rhombohedral Zr2FeAl3 [R-3m] / r2SCAN, from the Fermi surface / mean plasma frequency: 3.55 eV
InAlF4 [Cmcm] / r²SCAN / volume: 15.0 Å³ per atom
TaAs2 [C2/m] / r²SCAN / mean surface energy of the equilibrium shape: 1.35 J/m² / share of the equilibrium shape on its main form of face: 19 % / flatness of the equilibrium shape: 1.21 / elongation of the equilibrium shape: 1.05 / sphericity of the equilibrium shape: 0.93 / formation energy of a 5 nm particle: -0.341 eV per atom
RbIr4Al3Sb [P4/nmm] / r2SCAN+rVV10 (remark: with spin-orbit coupling) / energy above competing phases: 33 meV/atom
LaMoSbO6 [P21/c] / r²SCAN / shear modulus: 27 GPa / Young's modulus: 66 GPa
orthorhombic Ba4Nd2Cu5TaO14(120) [Pmm2] / r²SCAN / surface energy: 1.06 J/m²
rock-salt ThN [Fm-3m] / r2SCAN+rVV10 / formation energy: -1.80 eV per atom; vs measured: formation enthalpy = -391.2 kJ/mol (298 K)
monoclinic As2Te3 [C2] / G0W0 from r2SCAN (with r2SCAN's spin-orbit coupling added) / computed least direct gap by G0W0 with spin-orbit coupling: 0.94 eV / computed excess of the least direct gap over the band gap by G0W0 with spin-orbit coupling: 0.33 eV
trigonal LaAu3O6 [P-3m1] / r²SCAN / volume: 15.3 Å³ per atom
orthorhombic CsRbAg2PdTe3(100) [Pbcm] / RPBE (remark: on (100), next to Rb and Te) / barrier to splitting adsorbed O2 in RPBE: 0.88 eV / barrier to splitting gaseous O2 in RPBE: 0.41 eV / energy of O2's fragments side by side in RPBE: -2.12 eV / transition-state energy for splitting O2 in RPBE: 0.41 eV
trigonal ZnGe2Te [P-3m1] / r²SCAN / magnetic moment: 0.00 μB per atom
orthorhombic Nb6O [Fddd] / GGA-PBEsol / magnetic moment: 0.00 μB per atom
rhombohedral Na2TaNbO6 [R3] / r²SCAN / shear modulus: 44 GPa / Young's modulus: 114 GPa
trigonal NaLiCd2Al2F12 [P312] / r2SCAN+rVV10 / volume: 11.8 Å³ per atom
triclinic NiSb23O33(OH)3·H2O [P1] / HSE06 / computed band gap: 3.10 eV
rhombohedral Ca2AsI [R-3m], Te dopant on an I site (Te_I) / the study of a defect (r2SCAN, against HSE06's band edges) / defect's formation energy in mid-gap, under the growth that favours it: -0.02 eV
monoclinic MgZn5Ti12O30 [Pm], ion: O, by: vacancy, directions: 1 / r2SCAN (on a learned potential's structures, which DFT didn't relax again where its forces were small, with any size correction from that potential's own relaxations) (remark: here with no correction for the supercell's size) / migration barrier for O by vacancies along the easiest path: 0.14 eV
orthorhombic KSc3In2Se6 [Cmcm] / the study of doping limits (r2SCAN+rVV10, against HSE06's band edges) / p-type doping limit above the valence-band top: -0.56 eV / n-type doping limit below the conduction-band bottom: 1.02 eV
Ta2MoOs [Fm-3m] / r²SCAN / shear modulus: 144 GPa / Young's modulus: 369 GPa
tetragonal LiSc2I2Br [I4/mmm] / r2SCAN+rVV10 / density: 4.54 g/cm³ / energy above competing phases: 102 meV/atom / cohesive energy: 3.54 eV/atom
Na7Bi2Nb5O21 [R-3] / HSE06 / computed band gap: 3.23 eV
trigonal Al6AsP5 [P31m], Si dopant on a P site (Si_P) / the study of a defect (r2SCAN+rVV10, against HSE06's band edges) / defect's formation energy in mid-gap, under the growth that favours it: 1.02 eV
Mn4VN5 [P4/nmm] / r²SCAN / formation energy: -0.71 eV per atom
hexagonal La5Nd2O10 [P6_3/mmc] / r²SCAN (remark: 4f levels left out) / computed band gap: 0.84 eV